First-principles data

[LAK on r2SCAN geometries] amorphous In-Ga-Zn oxide (In:Ga:Zn = 1:1:2), Zn atom (bonded to 4 O; 3.02 Å from the defect) at interstitial H (charge -1; as a hydroxyl; nearest metals Zn at 2.5 Å, In at 2.6 Å, Zn at 2.6 Å, Zn at 2.9 Å and Zn at 3.0 Å) (remark: such values missed their lab check; a learned potential made the glass; it may ionize in a larger cell; metals trap two of the electrons, and in HSE06 such forms are almost never as stable as charge +1; includes a lasting rearrangement of the glass): ⁶⁷Zn quadrupolar coupling constant C_Q = 27.0 MHz
[transition-state theory on rev-vdW-DF2//r2SCAN+rVV10] clean ruthenium (0001) surface, RuO4 adsorbed on a full inhibitor layer of butanal (bound by butanal → C4H7O* + ½ H2; 3.8 per nm²), less one molecule per cell,, slab cell with a surface area of 1.57 nm² (remark: not checked against measurements; its electronic state is in doubt; with estimated vibrations): Arrhenius desorption activation energy of the intact molecule at 250 °C = 3.70 eV, base-10 logarithm of the rate constant for desorption of the intact molecule in s⁻¹ at 150 °C = -26.4, base-10 logarithm of the rate constant for desorption of the intact molecule in s⁻¹ at 250 °C = -17.9, base-10 logarithm of the rate constant for desorption of the intact molecule in s⁻¹ at 350 °C = -12.2
[r2SCAN] alpha-quartz SiO2 [P3221], P on Si's site next to interstitial F, charge +1, C1 symmetry: average distance between the defect P atom and 4 neighboring O atoms = 1.527 Å, d(F–Si) at the defect = 1.661 Å, total spin magnetic moment = 1 μB
[r2SCAN] monoclinic Hf0.5Zr0.5O2, space group P21/c, with Al on 6.25% and W on 3.12% of cation sites, stress-free, Zr15Hf14Al2WO64 SQS supercell, one configuration (remark: not checked against measurements): calculated VBM–CBM gap (counting any defect levels) = 2.88 eV
[unimolecular rate theory on CCSD(T)//PBE0-D3(BJ)] gaseous SiCl3OCH3, 10 Pa diluted in 100 Pa N2 (remark: the same calculation in ωB97M-V missed its lab check on main-group rates): log₁₀ of the overall single-step unimolecular decomposition rate (s⁻¹) at 100 °C = -36.1, log₁₀ of the overall single-step unimolecular decomposition rate (s⁻¹) at 200 °C = -25.7, log₁₀ of the overall single-step unimolecular decomposition rate (s⁻¹) at 300 °C = -18.6, log₁₀ of the overall single-step unimolecular decomposition rate (s⁻¹) at 400 °C = -13.3, thermal decomposition temperature, defined by k = 0.01 s⁻¹ for total one-step unimolecular decomposition = 770 °C
[LAK on r2SCAN geometries] a-InGaZnO4 model prepared by cooling at 270 K/ps, O atom (bonded to 1 Ga and 3 Zn at 1.92 to 2.06 Å), undefected host, quenched structure no. 1 (remark: such values missed their lab check; a learned potential made the glass): ¹⁷O C_Q = -3.02 MHz
[r2SCAN+rVV10] wurtzite-type AlN containing Si at 6.25% of cation sites and charge-balancing cation vacancies at 2.08% of cation sites, (0001) thin film under -2% biaxial strain, one quasirandom Al44Si3N48 supercell: mean Al charge state from Bader partitioning, positive for electron loss = 2.50 e, mean Si charge state from Bader partitioning, positive for electron loss = 3.17 e, mean N charge state from Bader partitioning, positive for electron loss = -2.49 e
[RPBE//rev-vdW-DF2] the reaction Ru(EtCp)* → Ru(cyclo[C(CHCH3)CHCHCHCH])* + H* on Ru/Si-terminated CsCl-type RuSi(110) (remark: this method puts whole depositions too far uphill): ΔE_rxn (species adsorbed separately) = 0.88 eV
[rev-vdW-DF2] surface reaction HCO* → CO* + H* on the Ni-terminated δ-Ni2Si(100) surface (axes b < a < c) (remark: this method missed its lab check): activation energy (Ea) relative to the adsorbed reactant state = 0.89 eV
[rev-vdW-DF2] 3-atom Cu cluster on hydroxylated monoclinic HfO2(-111), with 2.3 terminal OH and 2.3 bridging OH per nm², most stable cluster geometry obtained, surface reaction not included (remark: the same calculation in r2SCAN+rVV10 missed its lab check): binding energy per atom relative to isolated adatoms (positive = bound) = 1.00 eV, reaction energy for cluster(N) → cluster(N−1) + isolated adatom, all adsorbed = 0.81 eV, energy per atom above the bulk-metal reference = 1.54 eV, average energy per atom needed to remove all atoms of the cluster from the surface to vacuum as free atoms = 2.06 eV
[r2SCAN] tetragonal (P42/nmc) HfO2:Mn with Mn at a cation-site fraction of 3.12% and compensating V_O at an O-site fraction of 1.56%, stress-free, Hf31MnO63 SQS supercell, one configuration (remark: not checked against measurements; the tetragonal cell is distorted, and is tetragonal only on average): calculated VBM–CBM gap (counting any defect levels) = 2.86 eV
[PBEsol on HSE06 geometries] β-Ga2O3 [C2/m], C on O's site next to C on O's site, charge -1, spin 1/2, on the O site with 3 Ga at a mean 1.87 Å and the O site with 3 Ga at a mean 1.87 Å, about C2h symmetry, nucleus: Ga with 3 O at 1.85 to 1.87 Å and 1 C at 1.99 Å, 1.99 Å from the atom with the most spin, mean of 4 alike (remark: the isotropic part lacks core polarization): ⁶⁹Ga isotropic hyperfine coupling = 520 MHz, dipolar hyperfine coupling T(⁶⁹Ga) (A∥ = A_iso + 2T) = 27.3 MHz